Simulation summary

An Ag atom occupying a Cu lattice site (Ag_Cu) in orthorhombic CuPZr2 (Amm2, orthorhombic) (1 out of 7) was studied in SCAN+rVV10 (remark: doubtful: it includes the strain energy of another functional's geometry), where its substitution energy equals 1.05 eV.